Within vdW-DF3-opt2, a free-standing 2D crystal of LiZnCl3 (lithium zinc chloride) (Cmc2_1) (3 layers) is found to have a hole eff. mass (directional harmonic avg.) of 4.378 m0. Within MS0, Sc3InGa2Al4N10 (C2) is found to have a hole eff. mass (directional harmonic avg.) of 3.605 m0. Ge3Sn3Si2 (Cm) was studied in HSE12, where its hole eff. mass (directional harmonic avg.) equals 0.109 m0. Within PBEsol, BaCuBSe3 (C2/m) (remark: doubtful) is found to have a hole eff. mass (directional harmonic avg.) of 0.490 m0. LiNbOsSn intermetallic (F-43m) was studied in rev-vdW-DF2 (remark: doubtful: the gap is so narrow that the bands may be inverted), where its hole eff. mass (directional harmonic avg.) equals 0.486 m0. Within vdW-DF2, BeTlCl3 (beryllium thallium chloride) (C2/m) is found to have a hole eff. mass (directional harmonic avg.) of 1.696 m0. HfZrTi2S8 (C2/m) was studied in rVV10 (remark: doubtful: the gap is so narrow that the bands may be inverted), where its hole eff. mass (directional harmonic avg.) equals 0.595 m0. A free-standing 2D crystal of W2S2SeTe (Cm) (1 layer) was studied in LDA, where its hole eff. mass (directional harmonic avg.) equals 0.476 m0. Within EV93, CaPtO3 (calcium platinum oxide) (P6_322) (remark: doubtful) is found to have a hole eff. mass (directional harmonic avg.) of 2.414 m0. BaSnNb2O8 (barium tin niobium oxide) (C2/m) was studied in r2SCAN, where its hole eff. mass (directional harmonic avg.) equals 1.765 m0. InGeI3 (Cmcm) was studied in PBEsol, where its hole eff. mass (directional harmonic avg.) equals 0.646 m0, its polycrystalline shear modulus in the Voigt-Reuss-Hill approximation equals 10.54 GPa, its Hill Young's modulus EH equals 27.60 GPa, its polycrystalline Poisson's ratio ν (Hill average) equals 0.309 and its aggregate compressional wave velocity VP equals 2.635 km/s. Tl2HgSnS4 (thallium mercury tin sulfide) (C2) was studied in PBEsol, where its hole eff. mass (directional harmonic avg.) equals 0.508 m0. CsNa2TaSe2S2 (Fmm2) was studied in PBEsol, where its hole eff. mass (directional harmonic avg.) equals 1.092 m0, its maximum zone-centre phonon frequency ω_max of the modelled cell equals 421.2 cm-1 and its formation energy referenced to the I-42m phases of CsNa2TaS4 and CsNa2TaSe4 equals -4.343 meV per atom. Within HLE16, Cs2NiBr5 (I4mm) (remark: doubtful) is found to have a hole eff. mass (directional harmonic avg.) of 2.365 m0. Bi4SnSiO10 (Cm) was studied in PBEsol, where its hole eff. mass (directional harmonic avg.) equals 1.432 m0 and its optical transition energy (median) equals 6.454 eV. Within EV93, HfZrTiS4Se2 (Cm) is found to have a hole eff. mass (directional harmonic avg.) of 0.308 m0. Within r²SCAN+D3(BJ), Se3S5 (P1) is found to have a hole eff. mass (directional harmonic avg.) of 0.902 m0 and a mixing energy relative to Se and S in the C2221 structure of 20.84 meV per atom. A free-standing 2D crystal of Sb2Se2S was studied in r²SCAN+D4 (remark: doubtful), where its hole eff. mass (directional harmonic avg.) equals 0.584 m0. Within LAK, KAg2VO4 (potassium silver vanadium oxide) (I-42m) is found to have a hole eff. mass (directional harmonic avg.) of 1.308 m0. Cs2CdGeS3O (P1) was studied in HSE06 (remark: doubtful), where its hole eff. mass (directional harmonic avg.) equals 2.241 m0. Within LDA, Cs3K3Te2SSe3 (R3) (remark: doubtful) is found to have a hole eff. mass (directional harmonic avg.) of 1.737 m0. A free-standing 2D crystal of Hf3PtS8 (hafnium platinum sulfide) (P2/m) (1 layer) was studied in r²SCAN+D3(BJ), where its hole eff. mass (directional harmonic avg.) equals 0.486 m0. Within r²SCAN+SOC, FrRb2Br3 (P-3m1) is found to have a hole eff. mass (directional harmonic avg.) of 1.577 m0. Within HLE17, HgGa4As4S (R3m) is found to have a hole eff. mass (directional harmonic avg.) of 0.086 m0. Fr2TlAlF6 (francium thallium aluminum fluoride) (Fm-3m) was studied in PBEsol, where its hole eff. mass (directional harmonic avg.) equals 3.633 m0, its polycrystalline shear modulus in the Voigt-Reuss-Hill approximation equals 15.66 GPa, its Hill Young's modulus EH equals 41.69 GPa, its c11 equals 67.79 GPa and its c12 equals 27.72 GPa. Within r2SCAN, LaYSc2O6 (Pmn21) (remark: doubtful) is found to have a hole eff. mass (directional harmonic avg.) of 1.086 m0. Within r2SCAN, Cs5AuO2Te (P4/mmm) (remark: doubtful) is found to have a hole eff. mass (directional harmonic avg.) of 1.890 m0. Within HISS, Sr2HfPbO6 (strontium hafnium lead oxide) (P2_1/c) (remark: doubtful) is found to have a hole eff. mass (directional harmonic avg.) of 0.869 m0. Cd3ZnS3Te (Cm) was studied in PBEsol (remark: doubtful: the gap is so narrow that the bands may be inverted), where its hole eff. mass (directional harmonic avg.) equals 0.194 m0. A free-standing 2D crystal of HgPF6Br (P1) (2 layers) was studied in HSE06+D3 (remark: doubtful), where its hole eff. mass (directional harmonic avg.) equals 5.160 m0. CaAg2S2 (P-3m1) was studied in MS2, where its hole eff. mass (directional harmonic avg.) equals 0.457 m0. Cs3Rb2AuBi2 intermetallic (R-3m) was studied in optB88-vdW (remark: doubtful), where its hole eff. mass (directional harmonic avg.) equals 0.893 m0.